Computed values

r2SCAN run on non-crystalline InGaZnO4, O atom (bonded to 4 Zn; 3.76 Å from the defect) at interstitial H (charge +1; as a hydroxyl; nearest metals Zn at 2.4 Å, In at 2.7 Å, In at 2.9 Å, Zn at 2.9 Å and In at 2.9 Å) (remark: not checked against measurements; a learned potential made the glass; includes a lasting rearrangement of the glass; without the cell's charged background, about 0.2 eV higher per unit of positive charge; with the core hole its sign may differ) finished: initial-state O 1s core-level binding energy shift relative to the O average in the defect-free film = -0.27 eV, initial-state ΔBE(O 1s) vs. the same atom without the defect = -0.27 eV